Calculated properties

r2SCAN meta-GGA run on cubic ordered Zr₀.₇₅Ti₀.₂₅O₂ (space group P4̄3m, cubic), +2.4% biaxial strain in the (001) plane, other dimensions held (remark: doubtful: two programs disagree under PBEsol) finished: electron effective mass = 2.23 m0
DFT (PBEsol) run on tetragonal TaCs₃Se₄ (space group I4̄2m, tetragonal), at 1.5 GPa finished: electron effective mass = 0.80 m0
HISS run on C4H10N2O4 (space group Pccn), -1% biaxial strain in the (010) plane finished: electron effective mass = 2.82 m0
MS0 run on monoclinic ZnSnPb₂S₄ (space group Pm, monoclinic), at 4 GPa finished: electron effective mass = 0.46 m0
r2SCAN meta-GGA run on orthorhombic ordered Cs₀.₇₅Na₀.₂₅Te (space group Immm, orthorhombic) finished: electron effective mass = 0.28 m0
DFT (PBEsol) run on BaSb2O6 (space group C2/c) (remark: doubtful: it relaxed to a cell whose proportions differ from the given one's by over 8%) finished: electron effective mass = 0.42 m0
r2SCAN meta-GGA run on triclinic ordered Sr₂AsCl₀.₅Br₀.₅ (space group P1̄, triclinic) finished: electron effective mass = 0.40 m0
HSE06+D3 run on triclinic IBr₃ (space group P1̄, triclinic), on the lattice of ICl3 (remark: doubtful) finished: electron effective mass = 0.36 m0
HSE06 hybrid DFT run on Ba2YInAg2S2Se4 (space group C2/m), +1.5% uniaxial strain along [100], other dimensions held finished: electron effective mass = 0.24 m0
HSE06 hybrid DFT run on orthorhombic Zn₅MgS₆ (space group C222, orthorhombic), -3% uniaxial strain along [001] finished: electron effective mass = 0.21 m0
DFT (PBEsol) run on monoclinic C₂H₆Cl₂STe (space group P2₁, monoclinic) finished: electron effective mass = 2.27 m0
DFT (PBEsol) run on trigonal SnMg₅S₄Te₂ (space group P3m1, trigonal) finished: electron effective mass = 0.95 m0
r2SCAN meta-GGA run on orthorhombic HgAuCsS₂ (space group Cmme, orthorhombic) finished: electron effective mass = 0.45 m0
SCAN+rVV10 run on trigonal Sn₃Cl₄Br₂ (space group P3̄m1, trigonal) finished: electron effective mass = 0.63 m0
DFT (PBEsol) run on tetragonal SiC (space group I4̄, tetragonal) finished: electron effective mass = 0.27 m0; vs measured: SiC (phase not stated): electron mass 0.6 m_e (mean value)
r2SCAN+D3(BJ) run on hexagonal WSSe (space group P6̄m2, hexagonal), +1% biaxial strain in the (0001) plane finished: electron effective mass = 0.41 m0
rev-vdW-DF2 run on orthorhombic ScOI (space group Pmmn, orthorhombic) finished: electron effective mass = 1.34 m0
HSE06 hybrid DFT run on Y5AgSe8 (space group I-4) finished: electron effective mass = 0.90 m0
WC run on monoclinic GaInRb₂As₂O (space group Cm, monoclinic), at 1 GPa finished: electron effective mass = 0.14 m0
r2SCAN+D3(BJ) run on SeS (space group P1), +2% biaxial strain in the (001) plane (remark: doubtful: it relaxed to a cell whose proportions differ from the given one's by over 8%) finished: electron effective mass = 0.86 m0
r2SCAN+D3(BJ) run on orthorhombic CTe₂ (space group Pbcn, orthorhombic) (remark: doubtful) finished: electron effective mass = 0.70 m0
r2SCAN meta-GGA run on rhombohedral Zn₃BeTe₃S (space group R3m, rhombohedral) finished: electron effective mass = 0.26 m0
r2SCAN+D3(BJ) run on triclinic C₁₆H₁₁ClO (space group P1, triclinic), +0.5% biaxial strain in the (001) plane (remark: doubtful) finished: electron effective mass = 5.73 m0
HSE06+D3 run on SO2 (space group Aea2), -1% uniaxial strain along [010] finished: electron effective mass = 2.75 m0
rev-vdW-DF2 run on tetragonal CdB₂O₄ (space group I4/m, tetragonal), -3.6% uniaxial strain along [001] finished: electron effective mass = 0.63 m0
r2SCAN+D3(BJ) run on rhombohedral As₂S₂Se (space group R3m, rhombohedral), -1% biaxial strain in the (0001) plane finished: electron effective mass = 0.17 m0
r2SCAN+D3(BJ) run on triclinic C₁₆H₈N₂ (space group P1̄, triclinic) finished: electron effective mass = 2.13 m0
LDA (VWN) run on trigonal GeSb₄STe₆ (space group P3̄m1, trigonal) (remark: doubtful: the gap is so narrow that the bands may be inverted) finished: electron effective mass = 0.14 m0
r2SCAN+D3(BJ) run on triclinic C₁₀H₇Sb₃ (space group P1̄, triclinic) (remark: doubtful) finished: electron effective mass = 0.72 m0
HSE06 hybrid DFT run on Zr3Pt2NiGe3 (space group P3m1), -0.5% biaxial strain in the (11-20) plane (remark: doubtful) finished: electron effective mass = 0.92 m0
MS2 run on rocksaline WMgN₂ (remark: doubtful) finished: electron effective mass = 0.65 m0
TASK run on trigonal Sn₂ZrHf₂S₁₀ (space group P3̄m1, trigonal) finished: electron effective mass = 0.78 m0